Calculated properties

Task: estimate the rev-vdW-DF2 result for the Ag$_4$TeO$_5$ (001) surface (I4/m, #87) (film 7.8 angstroms in thickness).
Answer: E$_{vac}$ − E$_{VBM}$ 5.90 eV